CaLaCuTe₃ (P2₁/m), (010) surface plane, thickness t = 8.6 Å; HSE; theoretical direct band gap: 2.072 eV
AsP3 (Pm), sheet, 3 layers; HSE06+D3(BJ); theoretical band gap Eg: 1.39 eV
Ti₃Nb₂ (I4/mmm); PBEsol+DMFT; largest persistent d-electron local moment in the paramagnet: 0.240 μ_B; maximum short-time (τ = 0) d-shell moment: 1.777 μ_B
In₅AlAs₅Sb (P3m1), neutral As vacancy (V_{As}) (site 1 of 5), 36-atom supercell, elemental reference states; OFR2 (remark: doubtful: it includes the strain energy of another functional's geometry); ΔEf: 2.54 eV
NbOBrI₂ (C2), neutral I vacancy (V_{I}) (site 1 of 2), 30-site supercell; r²SCAN+D3(BJ); mean outward relaxation of the nearest neighbours around the defect: 0.599 angstrom; maximum displacement of a host atom from its unrelaxed position: 0.622 angstrom
ScHfIr₂ (P4/mmm), (110) surface plane, thickness t = 6.6 Å; HISS (remark: doubtful: it includes the strain energy of another functional's geometry); γ_surf: 2.29 J m⁻²
Ni₇GaAs₂ (I4/mmm), (100) surface plane, thickness t = 5.4 Å; HSE (remark: doubtful: it includes the strain energy of another functional's geometry); γ_surf: 1.54 J m⁻²
IrIn₈O₈ (I4/mmm), Ge dopant on an In site (Ge_{In}) (site 2 of 2), 1/16 substitution; r²SCAN; cell parameter a: 7.191 angstrom; c-axis length: 10.25 angstrom; average of the 4 shortest interatomic distances from the doping site: 2.025 angstrom; change in average atomic volume: -1.865 %
La₂Pd₂O₅ (P4₂/m), (101) surface plane, thickness t = 8.5 Å; r²SCAN; EA: 3.75 eV
ordered Hg₀.₆Zn₀.₄Te (R3m), (112̄0) surface plane, thickness t = 6.7 Å; N12; EA: 3.73 eV
FeCu₂Al₄ (I4/mmm); r²SCAN; cell parameter a: 4.056 angstrom; c-axis length: 11.67 angstrom; density: 5.032 g/cm3; mean NN distance: 2.444 angstrom; minimum interatomic distance: 2.419 angstrom
RuN₂ (ruthenium dinitride) (Pnnm), (100) surface plane, thickness t = 8.1 Å; GGA-PBEsol; average DOS within approximately ±0.2 eV of the Fermi level: 0.496 states/eV per atom
WO₃ (tungsten(VI) oxide) (P2₁2₁2₁); GGA-PBEsol; cell parameter a: 5.297 angstrom; length of lattice vector b: 5.346 angstrom; c-axis length: 7.709 angstrom
Ca₂PdCuP₂ (P6̄m2); r²SCAN; cell parameter a: 4.034 angstrom; c-axis length: 8.168 angstrom
NbCr4Ga (F-43m), neutral Cr-on-Ga antisite, 24-atom cell; r²SCAN+rVV10; average DOS within approximately ±0.4 eV of the Fermi level: 0.690 states/eV per atom; electron spin polarization in an energy window around EF: 14.34 %; total spin moment per cell: 2.161 μ_B; largest atomic spin magnetic moment: 2.684 μ_B
Au₃Ag₂In (P2/m); GGA-PBEsol (remark: without LO-TO splitting); highest-frequency Γ mode without LO–TO splitting: 156 cm^-1
Al₅NP₄ (I4̄), neutral Al vacancy (V_{Al}) (next to 4 P), 30-site supercell; GW (G0W0 from r²SCAN); theoretical largest energy gap near the Fermi level: 0.946 eV; theoretical energy gap between occupied and unoccupied states: 0.946 eV
ZrPt₂Si₂ (P4/nmm), (100) surface plane, thickness t = 5.8 Å; r²SCAN; theoretical band gap Eg: 0.00 eV
SrCu4As2 (P42/mnm), Mg substituting for Cu, 1 in 16; GGA-PBEsol; substitution energy: -0.52 eV
FeCoNi₄ (Pmm2), (110) surface plane, thickness t = 4.0 Å; GGA-PBEsol; γ_surf: 2.36 J m⁻²
Mg₉LaY₂ (R3̄m), Ba dopant on a La site (Ba_{La}), 1/4 substitution; AM05 (remark: doubtful: it includes the strain energy of another functional's geometry); substitution energy: -0.08 eV
TiNb14Al (P4/mmm), neutral Nb vacancy (site 1 of 5), 32-atom cell, from the pure elements; HSE (remark: doubtful: it includes the strain energy of another functional's geometry); ΔEf: 2.67 eV
TiNi3Si8 (C2/m); r²SCAN; average DOS within approximately ±0.4 eV of the Fermi level: 0.359 states/eV per atom
HfZrZn2 (P4/mmm), Nb substituting for Zr, 1 in 8; r²SCAN; cell parameter a: 3.290 angstrom; c-axis length: 6.585 angstrom; average of the 8 shortest interatomic distances from the doping site: 2.864 angstrom; change in average atomic volume: -0.888 %
Ir3Si (I4/mcm); HISS; average DOS within approximately ±0.4 eV of the Fermi level: 0.338 states/eV per atom
Sr₂MgAg (P4/mmm); PET-OMat-S (machine-learned potential); compression modulus: 24 GPa
Ni₅GeAs₂ (Immm), (001) surface plane, thickness t = 5.6 Å; PET-OMat-S (machine-learned potential); γ_surf: 1.09 J m⁻²
Hg₃Se₂Te (Pmm2), As dopant on a Te site (As_{Te}), 1/4 substitution; PET-OMat-S+D3(BJ) (machine-learned potential); substitution energy: 0.88 eV
CdPbO3 (R-3); LAK; hole effective mass (harmonic mean over directions): 2.038 m0
Hf5Rh4Zn (P4/mmm); HSE; theoretical band gap Eg: 0.00 eV
RbSb (P21/c), Si substituting for Sb (8-fold site), 1 in 16; DFT-LDA (remark: doubtful: it includes the strain energy of another functional's geometry); substitution energy: 1.47 eV
AlB₂P₂As (Cmc2₁), neutral P vacancy (V_{P}) (next to 2 B), 72-atom supercell, elemental reference states; HSE (remark: doubtful: it includes the strain energy of another functional's geometry); ΔEf: 2.99 eV